Within LDA, Zr2NCl (space group P-6m2) (-1.2% biaxial strain in the (0001) plane) is found to have a density of electronic states g(E) within roughly 0.2 eV on either side of the Fermi level of 0.341 states/eV per atom and an average v_F of 4.156 10⁵ m/s. HfSnGe2O8 (space group Cmm2) (+2.25% biaxial strain in the (001) plane) was studied in HSE06@PBE, where its computed E_gap equals 3.36 eV. Ba4BiSb (space group I4mm) (-0.8% biaxial strain in the (001) plane) was studied in PET-MAD-S 1.6 (machine-learned potential), where its volume per atom equals 43.1 Å³/atom. Within GLLB-SC, WMoTe4 (space group P-3m1) (+0.75% biaxial strain in the (0001) plane) is found to have a computed E_gap of 1.10 eV. TiVCo2Si2 (space group Pmc21) was studied in PBE, where its formation enthalpy equals -0.71 eV/atom. Within HSE06@PBE, WMoO6 (space group Amm2) (-1% biaxial strain in the (001) plane) is found to have a computed minimum direct energy gap of 3.135 eV. WMo3S8 (space group Pmm2) was studied in GW (G0W0 from PBE), where its computed E_gap equals 1.28 eV. Within rev-vdW-DF2, a sheet of Pt3Se4Te2 is found to have an a of 3.866 angstrom, a ⟨d_NN⟩ of 2.590 angstrom and a geometric thickness (center to center of the outermost atoms) of 13.00 angstrom. CsPbI2Br perovskite (space group P4/mmm) was studied in r2SCAN+D3(BJ), where its hole effective mass (harmonic mean over directions) equals 0.146 m0. Within PBE, Cu2InGaO4 (space group P2/m) (remark: doubtful) is found to have a hole effective mass (harmonic mean over directions) of 1.095 m0. Pb2CuO2Cl2 (space group I4/mmm) was studied in PBE, where its computed E_gap equals 0.00 eV. TiO2 (space group P6222) was studied in revPBE, where its computed E_gap equals 3.34 eV. In the lab, TiO2 (phase not stated) shows a band gap of 3.1 eV (approximate).